Au<sub>4</sub>Zn<sub>4</sub>Ge (gold zinc germanide) (I4/mmm)
functional: GGA-PBEsol
incompressibility: 124 GPa

Ag2Sn3GeTe6 (C2/m)
functional: PET-OMAD-S (machine-learned potential)
incompressibility: 51 GPa

Sr2GeO2Te2 (C2/m), at 3 GPa
functional: B3PW91
theoretical E<sub>g</sub> (direct): 1.923 eV

HfPdNiAl (P-3m1)
functional: GGA-PBEsol
V/N: 15.3 Å³ per atom

HfNb<sub>3</sub>Si<sub>2</sub>C<sub>6</sub> (P3m1)
functional: PET-MAD-S 1.6 (machine-learned potential)
frequency of the lowest Γ-point optical mode (negative values denote imaginary frequencies): 65.18 cm^-1

MnIrZn<sub>4</sub> intermetallic (C2/m)
functional: HSE
theoretical bandgap: 0.00 eV

Hf5W4 (P-3m1)
functional: PET-OMat-S (machine-learned potential)
V/N: 19.2 Å³ per atom

LiSb<sub>3</sub>O<sub>4</sub>Br<sub>2</sub> (Amm2), +2% (100) biaxial strain
functional: optB88-vdW
theoretical E<sub>g</sub> (direct): 2.404 eV

Ca<sub>2</sub>CdPSb (Cmc2<sub>1</sub>), ε_[100] = +1%, uniaxial
functional: PET-OMat-S+D3(BJ) (machine-learned potential)
V/N: 25.9 Å³ per atom

AgCrRh<sub>2</sub> intermetallic (P4/mmm), lattice fixed to that of MgCrRh<sub>2</sub>
functional: GGA-PBEsol
net magnetic moment μ: 0.38 Bohr magnetons per atom

Co<sub>3</sub>Ni<sub>2</sub> intermetallic (R-3m)
functional: MACE-MPA-0 (machine-learned potential)
frequency of the lowest Γ-point optical mode (negative values denote imaginary frequencies): 86.97 cm^-1

monoclinic Cu2SiS3 (Cc), +1.5% biaxial strain in the (001) plane
functional: HSE
maximum first-shell Cu–neighbour separation r<sub>max</sub>: 2.422 angstrom
out-of-plane strain normal to (001): -0.892 %

PbSi<sub>4</sub>O<sub>9</sub> (C2)
functional: GGA-PBEsol
isotropic shear modulus μ (Hill approximation): 72.56 GPa
Young's modulus (Voigt–Reuss–Hill average): 186.1 GPa
isotropic Poisson ratio (VRH): 0.282
polycrystalline P-wave velocity: 6.956 km s⁻¹
v<sub>t</sub> (polycrystal): 3.833 km s⁻¹

lanthanum zirconium oxide (C2/m)
functional: G0W0+BSE
real part of the complex refractive index at 589 nm with excitonic effects: 2.002

La<sub>2</sub>Pd<sub>4</sub>Ga<sub>3</sub>Si (lanthanum palladium gallium silicide) (P-4m2)
functional: GGA-PBEsol
frequency of the lowest Γ-point optical mode (negative values denote imaginary frequencies): 57.39 cm^-1

HfSi<sub>5</sub>N<sub>8</sub> (I-4)
functional: PET-OMAD-S (machine-learned potential)
ΔE<sub>f</sub>: -1.14 eV atom⁻¹

Au<sub>2</sub>Ni<sub>3</sub>B<sub>2</sub> (gold nickel boride) (C2/m)
functional: PET-OMat-S (machine-learned potential)
isotropic shear modulus μ (Hill approximation): 58.34 GPa
Young's modulus (Voigt–Reuss–Hill average): 158.1 GPa
isotropic Poisson ratio (VRH): 0.355
polycrystalline P-wave velocity: 4.552 km s⁻¹
v<sub>t</sub> (polycrystal): 2.159 km s⁻¹
θ<sub>D</sub> from elastic constants: 323.1 K

Ca4P2HBr (R-3m)
functional: GGA-PBEsol
θ<sub>D</sub> from elastic constants: 321.3 K

Ba2InAl (R3m)
functional: GGA-PBEsol
V/N: 42.6 Å³ per atom

Ge<sub>4</sub>Sb<sub>2</sub>S<sub>7</sub> (R-3m)
functional: rev-vdW-DF2
V/N: 21.6 Å³ per atom

NbPdSi (niobium palladium silicide) (Imma)
functional: MACE-MPA-0 (machine-learned potential)
incompressibility: 240 GPa

MoAu<sub>3</sub>Te<sub>4</sub> (molybdenum gold telluride) (P-43m), lattice fixed to that of MoCu<sub>3</sub>Te<sub>4</sub>
functional: GGA-PBEsol
average nearest-neighbor distance: 2.636 angstrom
average nearest-neighbor distance at the 4-coordinate Au site: 2.613 angstrom

Ga<sub>6</sub>P<sub>2</sub>AsSb<sub>3</sub> (P3m1), lattice fixed to that of Al<sub>6</sub>P<sub>2</sub>AsSb<sub>3</sub>
functional: SevenNet-l3i5 (machine-learned potential)
second-order elastic constant C<sub>44</sub>: 21.46 GPa
isotropic Poisson ratio (VRH): 0.284
polycrystalline P-wave velocity: 4.016 km s⁻¹
v<sub>t</sub> (polycrystal): 2.205 km s⁻¹
θ<sub>D</sub> from elastic constants: 248.1 K

PdNi<sub>2</sub>Si<sub>2</sub> (palladium nickel silicide) (I4/mmm), at a pressure of 4 GPa
functional: SevenNet-l3i5 (machine-learned potential)
V/N: 12.7 Å³ per atom

Nb7Cr (I4/mmm)
functional: GFN1-xTB (tight binding)
second-order elastic constant C<sub>44</sub>: 50.60 GPa
isotropic Poisson ratio (VRH): 0.349
polycrystalline P-wave velocity: 4.629 km s⁻¹
v<sub>t</sub> (polycrystal): 2.232 km s⁻¹
θ<sub>D</sub> from elastic constants: 286.7 K

Rb2KCs3O6 (Imm2, no. 44), +2.4% biaxial strain in the (001) plane
functional: HSE
lattice parameter a: 6.453 angstrom
length of lattice vector b: 13.03 angstrom
length of lattice vector c: 7.223 angstrom
crystal density: 3.855 g/cc
average nearest-neighbor distance: 2.183 angstrom
shortest center-to-vertex distance in the Rb coordination polyhedron: 2.834 angstrom

Fe<sub>2</sub>Co<sub>3</sub>Pt intermetallic (P-3m1), ε_[0001] = -2.4%, uniaxial
functional: GGA-PBEsol
net magnetic moment μ: 1.74 Bohr magnetons per atom

Nb<sub>3</sub>Os intermetallic (P4/mmm)
functional: GGA-PBEsol
near-Fermi-level density of states (DOS, window half-width ≈ 0.2 eV): 0.488 states/eV per atom
⟨v<sub>F</sub>⟩: 6.153 10⁵ m/s

LiIn<sub>5</sub>S<sub>4</sub>Se<sub>4</sub> (P-42m), ε_[110] = +2%, uniaxial
functional: r²SCAN
strain energy: 1.859 meV per atom
σ (uniaxial, tension positive): 1.165 GPa

MgHg<sub>2</sub>S<sub>3</sub> (magnesium mercury sulfide) (Cm), Cm configuration
functional: DD-PBE0
median optical transition energy: 5.364 eV

KNaTa<sub>2</sub>O<sub>6</sub> (potassium sodium tantalum oxide) (Amm2), -1.5% (100) biaxial strain
functional: SevenNet-0 (machine-learned potential)
V/N: 12.6 Å³ per atom

AlF<sub>2</sub>Br (C2/m)
functional: PET-OMAD-S+D3(BJ) (machine-learned potential)
remark: doubtful: it relaxed to a cell whose proportions differ from the given one's by over 8%
V/N: 19.6 Å³ per atom